{"compound": "V₂MoCr", "space_group": "P4/mmm", "system": "neutral vanadium on the molybdenum site, 32-atom cell", "method": "r²SCAN+rVV10", "mean density of states in a window of roughly ±0.4 eV centred on EF [states/eV per atom]": 0.959}
{"compound": "Hf₃Ti₂C₅", "space_group": "C2/m", "method": "r²SCAN+SOC", "mean density of states in a window of roughly ±0.4 eV centred on EF [states/eV per atom]": 0.132}
{"compound": "Pt2CuAl", "space_group": "P4/mmm", "system": "Ge substituting for Pt, 1 in 16", "method": "DFT (LDA)", "mean density of states in a window of roughly ±0.4 eV centred on EF [states/eV per atom]": 0.281}
{"compound": "SrCu2O3", "space_group": "Cmmm", "method": "DFT (r2SCAN)", "mean density of states in a window of roughly ±0.4 eV centred on EF [states/eV per atom]": 0.296}
{"compound": "Ta₇Nb₅", "space_group": "Cmmm", "system": "molybdenum-on-niobium substitution (MoNb) (site 3 of 3), 1 in 10", "method": "vdW-DF-C09", "mean density of states in a window of roughly ±0.4 eV centred on EF [states/eV per atom]": 1.327}
{"compound": "1T-niobium(IV) selenide", "system": "lead-on-niobium substitution (PbNb), 25% Pb", "method": "SOGGA", "mean density of states in a window of roughly ±0.4 eV centred on EF [states/eV per atom]": 0.412}
{"compound": "Y₄ScS₄", "space_group": "I4/m", "system": "indium-on-scandium substitution (InSc), 1 in 4", "method": "r²SCAN+SOC", "mean density of states in a window of roughly ±0.4 eV centred on EF [states/eV per atom]": 0.503}
{"compound": "Nb₈V", "space_group": "C2/m", "method": "optPBE-vdW", "mean density of states in a window of roughly ±0.4 eV centred on EF [states/eV per atom]": 1.442}
{"compound": "PuH2", "space_group": "Fm-3m", "system": "neutral H vacancy, 24-atom cell", "method": "DFT (PBEsol)", "remark": "not the ground state", "mean density of states in a window of roughly ±0.4 eV centred on EF [states/eV per atom]": 1.793, "spin polarization near the Fermi level [%]": 83.76, "total magnetic moment per cell [μB]": 44.25, "highest spin magnetic moment among all atomic sites [μB]": 4.363}
{"compound": "SnPb₂Ge₂Si", "space_group": "Cm", "method": "TASK", "mean density of states in a window of roughly ±0.4 eV centred on EF [states/eV per atom]": 0.123}
{"compound": "LaOs₂B₂", "space_group": "Fddd", "system": "carbon-on-boron substitution (CB), 1 in 12", "method": "rev-vdW-DF2", "mean density of states in a window of roughly ±0.4 eV centred on EF [states/eV per atom]": 0.406}
{"compound": "LiBa₂RuO₆", "space_group": "R3̄m", "system": "calcium-on-lithium substitution (CaLi), 1 in 4", "method": "DFT (r2SCAN)", "mean density of states in a window of roughly ±0.4 eV centred on EF [states/eV per atom]": 0.375, "spin polarization near the Fermi level [%]": 82.60, "total magnetic moment per cell [μB]": 5, "highest spin magnetic moment among all atomic sites [μB]": 0.974}
{"compound": "Nb₂Ir₉Rh", "space_group": "P4/mmm", "system": "gold-on-iridium substitution (AuIr) (site 2 of 4), 11.1% Au", "method": "DFT (LDA)", "mean density of states in a window of roughly ±0.4 eV centred on EF [states/eV per atom]": 0.834}
{"compound": "L12 NbRh₃", "system": "antimony-on-niobium substitution (SbNb), 11.1% Sb", "method": "DFT (r2SCAN)", "mean density of states in a window of roughly ±0.4 eV centred on EF [states/eV per atom]": 0.602}
{"compound": "MgAgZn2Se4", "space_group": "I-42m", "system": "neutral Ag-on-Mg antisite, 32-atom cell", "method": "DFT (r2SCAN)", "mean density of states in a window of roughly ±0.4 eV centred on EF [states/eV per atom]": 0.504}
{"compound": "Ga3Al3N4As2", "space_group": "P3m1", "system": "neutral N vacancy (site 4 of 4), 36-atom cell", "method": "DFT (r2SCAN)", "mean density of states in a window of roughly ±0.4 eV centred on EF [states/eV per atom]": 0.177}
{"compound": "Hf₃Zr₃MnSn₂", "space_group": "P31m", "system": "neutral manganese on the zirconium site (MnZr), 27-atom cell", "method": "hybrid DFT (HSE06)", "mean density of states in a window of roughly ±0.4 eV centred on EF [states/eV per atom]": 0.581, "spin polarization near the Fermi level [%]": 7.51, "total magnetic moment per cell [μB]": 10.02, "highest spin magnetic moment among all atomic sites [μB]": 4.282}
{"compound": "Pd₂NiTe₆", "space_group": "P3̄1m", "system": "neutral vacancy on the tellurium sublattice (VTe), 27-atom cell", "method": "hybrid DFT (HSE06)", "mean density of states in a window of roughly ±0.4 eV centred on EF [states/eV per atom]": 0.400}
{"compound": "LaCoNiAs2", "space_group": "Cmme", "system": "P substituting for As (4-fold site), 1 in 12", "method": "HSE12s", "mean density of states in a window of roughly ±0.4 eV centred on EF [states/eV per atom]": 0.347}
{"compound": "Pt₃Sn₂", "space_group": "Pnma", "method": "N12", "mean density of states in a window of roughly ±0.4 eV centred on EF [states/eV per atom]": 0.390}
{"compound": "Hf₃Zr₂N₅", "space_group": "I4/mmm", "system": "carbon-on-nitrogen substitution (CN) (next to 1 Hf and 5 Zr), 1 in 25", "method": "DFT (r2SCAN)", "mean density of states in a window of roughly ±0.4 eV centred on EF [states/eV per atom]": 0.312}
{"compound": "CaCuF5", "space_group": "P-1", "system": "Eu substituting for Ca, 1 in 4", "method": "hybrid DFT (HSE06)", "remark": "not the ground state", "mean density of states in a window of roughly ±0.4 eV centred on EF [states/eV per atom]": 0.052, "spin polarization near the Fermi level [%]": -100, "total magnetic moment per cell [μB]": 13, "highest spin magnetic moment among all atomic sites [μB]": 5.929}
{"compound": "Nb₇Mo₅", "space_group": "Cmmm", "method": "r²SCAN-L", "mean density of states in a window of roughly ±0.4 eV centred on EF [states/eV per atom]": 0.863}
{"compound": "Zr4TaNb3N8", "space_group": "Amm2", "system": "neutral Nb vacancy (site 1 of 3), 32-atom cell", "method": "DFT (r2SCAN)", "mean density of states in a window of roughly ±0.4 eV centred on EF [states/eV per atom]": 0.369}